DFT results

| Formula | Space group | System | Method | Remark | Result |
|---|---|---|---|---|---|
| TiNbNi | Ima2 | neutral Nb vacancy, 24-atom cell | PBEsol | - | N(E) within ~0.4 eV of E_F 1.105 states/eV per atom |
| SrMg₄Zn | Pmma | Ag dopant on a Mg site (Ag(Mg)) (next to 6 Mg, 4 Sr and 2 Zn), substitution level 1/16 | HSE06 | - | N(E) within ~0.4 eV of E_F 0.430 states/eV per atom |
| Y4CoNi3Sn2 | Cm | - | r2SCAN | - | N(E) within ~0.4 eV of E_F 0.716 states/eV per atom; formation energy referenced to the Cmmm phases of Y₂Ni₂Sn and Y₂Co₂Sn 30.92 meV per atom |
| TiNi4Cu | F-43m | neutral Cu vacancy, 24-atom cell | LAK | - | N(E) within ~0.4 eV of E_F 0.732 states/eV per atom |
| NbRh | P4/mmm | Pd dopant on a Rh site (Pd(Rh)), 6.25% Pd substitution | BEEF-vdW | - | N(E) within ~0.4 eV of E_F 0.864 states/eV per atom |
| Y₂ZnAl | Amm2 | - | HSE06 | - | N(E) within ~0.4 eV of E_F 0.694 states/eV per atom |
| C15 TaV₂ | - | Sc dopant on a Ta site (Sc(Ta)), 25% Sc substitution | WC | - | N(E) within ~0.4 eV of E_F 1.535 states/eV per atom |
| Ba2AgZn3In4 | P-4m2 | neutral In-on-Zn antisite (5-fold site), 30-atom cell | HSE06 | - | N(E) within ~0.4 eV of E_F 0.443 states/eV per atom |
| Y₆Ge₂Se₃S | P-1 | neutral Y vacancy defect (Vac(Y)) (next to 1 Ge, 2 S and 3 Se), 36 atoms per supercell | PBEsol | - | N(E) within ~0.4 eV of E_F 0.249 states/eV per atom |
| dicobalt silicide | P6₃/mmc | - | r2SCAN | - | N(E) within ~0.4 eV of E_F 0.864 states/eV per atom |
| Ge₃BiGaTe₆ | Cm | neutral Te vacancy defect (Vac(Te)) (site 5 of 6), 33 atoms per supercell | optB86b-vdW | - | N(E) within ~0.4 eV of E_F 0.355 states/eV per atom |
| vanadium(II) sulfide | P-6m2 | In dopant on a vanadium site (In(V)), substitution level 1/18 | LDA | - | N(E) within ~0.4 eV of E_F 0.770 states/eV per atom |
| Ta₅NbAs₃P₃ | P3m1 | - | HSE12s | - | N(E) within ~0.4 eV of E_F 0.139 states/eV per atom |
| SrNiAl2 | R3m | Ag substituting for Ni, 25% Ag | r2SCAN+SOC | - | N(E) within ~0.4 eV of E_F 0.528 states/eV per atom |
| Mo2Ga2C | P63/mmc | Si substituting for Ga, 1 in 16 | HSE06 | - | N(E) within ~0.4 eV of E_F 0.284 states/eV per atom |
| Zr₁₀CrSb₄As | C2 | neutral antisite As on the Sb sublattice (As(Sb)), 32 atoms per supercell | PBEsol | - | N(E) within ~0.4 eV of E_F 0.844 states/eV per atom |
| Ir₄ZnSn₇ | Fd-3m | dopants far apart | AM05 | doubtful | N(E) within ~0.4 eV of E_F 0.531 states/eV per atom |
| Cr3Si-type V₃Pt | - | - | vdW-DF2 | - | N(E) within ~0.4 eV of E_F 1.391 states/eV per atom |
| VWIr₂ | P4/mmm | neutral W vacancy defect (Va(W)), 32 atoms per supercell | r2SCAN | - | N(E) within ~0.4 eV of E_F 0.837 states/eV per atom |
| CuCo₂Ge₂ | P2/c | - | HSE06 | - | N(E) within ~0.4 eV of E_F 0.216 states/eV per atom; DOS spin polarization near E_F 18.12 %; maximum local spin moment 1.582 μB |
| In₄AsSb₃ | P-1 | neutral antisite In on the Sb sublattice (In(Sb)) (site 2 of 2), 32 atoms per supercell | HSE06 | - | N(E) within ~0.4 eV of E_F 0.406 states/eV per atom |
| D03 trimanganese silicide | - | Co dopant on a Mn site (Co(Mn)) (next to 4 Mn and 4 Si), substitution level 1/24 | PBEsol | doubtful | N(E) within ~0.4 eV of E_F 0.901 states/eV per atom; DOS spin polarization near E_F 65.33 %; net spin magnetic moment per cell 10.48 μB; maximum local spin moment 2.245 μB |
| GeSi₃C₃Sn | P3m1 | - | WC | - | N(E) within ~0.4 eV of E_F 0.129 states/eV per atom |
| Pt₂NiAgCu₈ | P2/m | - | HSE06 | - | N(E) within ~0.4 eV of E_F 0.279 states/eV per atom |
| Ca₂Rh₄Sn₃Sb | C222 | - | optB88-vdW | - | N(E) within ~0.4 eV of E_F 0.532 states/eV per atom |
| Ni₄AlGe | Pmc2₁ | - | HSE06 | - | N(E) within ~0.4 eV of E_F 0.280 states/eV per atom |
| Zr3Ti3Sn2 | Pm | - | vdW-DF-cx | - | N(E) within ~0.4 eV of E_F 1.058 states/eV per atom |
| Sn₃Ge₇Si₂ | C2 | neutral Ge vacancy defect (Vac(Ge)) (site 3 of 6), 36 atoms per supercell | HSE06 | - | N(E) within ~0.4 eV of E_F 0.142 states/eV per atom |
| Sc₂TaRh₉ | P4/mmm | - | r2SCAN+SOC | - | N(E) within ~0.4 eV of E_F 0.838 states/eV per atom |
| Mg₃Y₃Au₂Ga | P-62m | - | r2SCAN | - | N(E) within ~0.4 eV of E_F 0.599 states/eV per atom |
| Ta₃NbW₄ | Pmmm | Cr dopant on a Nb site (Cr(Nb)), substitution level 1/4 | HISS | - | N(E) within ~0.4 eV of E_F 0.604 states/eV per atom |
| Sb₃AsTe₃ | C2/m | - | TM | - | N(E) within ~0.4 eV of E_F 0.185 states/eV per atom |